With LDA + Landauer transport, we obtain for Mn at the Σ7 (111) twist grain boundary in fcc Cu (substituting for Cu, 2.58 solute atoms per nm²) (remark: the same calculation in r2SCAN missed its lab check on pure metals' clean boundaries; the solute changed the boundary's structure; the functionals differ widely on the added resistance; what a magnetic solute adds depends strongly on the functional; may not be converged) a specific resistance of one spin channel alone (spin up) of 0.278 fΩ m² and a specific resistance of one spin channel alone (spin down) of 0.622 fΩ m². With PBEsol + Landauer transport, we obtain for the Σ13 (431)[-111] symmetric tilt grain boundary in CsCl-type RuAl (remark: the same calculation in r2SCAN missed its lab check on pure metals' clean boundaries; its magnetic state is unsure) a specific resistance of one spin channel alone (spin up) of 2.12 fΩ m² and a specific resistance of one spin channel alone (spin down) of 2.12 fΩ m². With PBEsol + Landauer transport, we obtain for the manganese-containing Σ = 7 (321)[1̄11] symmetrical tilt boundary in face-centred cubic Rh (on Rh sites, solute coverage 1.23 atoms/nm²) (remark: the same calculation in r2SCAN missed its lab check on pure metals' clean boundaries; what a magnetic solute adds depends strongly on the functional; may not be converged) a specific resistance of one spin channel alone (spin up) of 1.05 fΩ m² and a specific resistance of one spin channel alone (spin down) of 1.10 fΩ m². With r2SCAN + Landauer transport, we obtain for a Σ19 (116)[11̄0] symmetric tilt bicrystal of bcc Mo with Mn at the grain boundary (on Mo sites, solute coverage 3.27 atoms/nm²) (remark: this method missed its lab check on pure metals' clean boundaries; what a magnetic solute adds depends strongly on the functional; the functionals differ on the solute's moment; may not be converged; the boundary changed form in its last relaxation) a specific resistance of one spin channel alone (spin up) of 1.60 fΩ m² and a specific resistance of one spin channel alone (spin down) of 1.41 fΩ m². With LDA + Landauer transport, we obtain for Co at the (20-21)[1-210] symmetric tilt grain boundary in hcp Ru (substituting for Ru, 4.18 solute atoms per nm²) (remark: the same calculation in r2SCAN missed its lab check on pure metals' clean boundaries; what a magnetic solute adds depends strongly on the functional; the functionals differ on the solute's moment; may not be converged; its magnetic state is unsure) a specific resistance of one spin channel alone (spin up) of 1.12 fΩ m² and a specific resistance of one spin channel alone (spin down) of 1.12 fΩ m².